First-principles data

When a neutral cadmium-site vacancy (V_Cd) (next to 3 O and 1 S) in Cd2OS (P3m1, trigonal) (36-atom supercell) is calculated with HSE06, the calculated gap between filled and empty levels is 0.180 eV and the largest spin moment on one atom is 0.205 μB.
When a neutral tantalum-site vacancy (V_Ta) in lithium orthotantalate (C2/m, monoclinic) (48-atom supercell) is calculated with HSE06, the calculated gap between filled and empty levels is 0.000 eV, the net spin moment of the cell is 5 μB and the largest spin moment on one atom is 0.992 μB.
We ran PBEsol on Ge substituting for As (next to 4 In) in In3Ga2As2Sb3 (R3m) (1 in 8) and found that its calculated gap between filled and empty levels is 0.000 eV.
When a neutral barium-site vacancy (V_Ba) in cesium barium thorium sulfide Cs2BaThS4 (P2/m, monoclinic) (32-atom supercell) is calculated with DSH, the calculated gap between filled and empty levels is 0.000 eV, the net spin moment of the cell is 2 μB and the largest spin moment on one atom is 0.383 μB.
We ran HSE06+D3(BJ) on Pb substituting for In (site 4 of 8) in In4TeSe2S (Pm) (1 in 16) and found that its calculated gap between filled and empty levels is 0.000 eV.
When a neutral cadmium-site vacancy (V_Cd) (site 1 of 3) in lead cadmium tin selenide Pb4Cd3SnSe8 (Pm, monoclinic) (32-atom supercell) is calculated with r2SCAN, the calculated gap between filled and empty levels is 0.179 eV.
When a hydrogen-on-oxygen substitution (H_O) (site 2 of 4) in copper selenate (P-1, triclinic) (1-in-24 replacement) is calculated with PBEsol, the calculated gap between filled and empty levels is 0.488 eV.
We ran HSE06 on a magnesium-on-scandium substitution (Mg_Sc) (14-fold site) in intermetallic Sc2Pd (Fd-3m, cubic) (1-in-16 replacement) and found that its calculated gap between filled and empty levels is 0.000 eV.
We ran HSE06 on a boron-on-carbon substitution (B_C) (site 2 of 4) in TiSi6C7 (Imm2, orthorhombic) (14.3% B-doped) and found that its calculated gap between filled and empty levels is 0.000 eV.
When a hafnium-on-tungsten substitution (Hf_W) in 2H-tungsten ditelluride (P63/mmc, hexagonal) (1-in-8 replacement) is calculated with rVV10, the calculated gap between filled and empty levels is 0.000 eV.
When neutral antisite indium on the phosphorus sublattice (In_P) (next to 1 Al and 3 In) in InAl3P3As (R3m, rhombohedral) (32-atom supercell) is calculated with PBEsol+D3(BJ), the calculated gap between filled and empty levels is 0.000 eV.
When a neutral phosphorus-site vacancy (V_P) (site 2 of 6) in In8P6AsSb (Pm, monoclinic) (32-atom supercell) is calculated with r2SCAN, the calculated gap between filled and empty levels is 0.000 eV.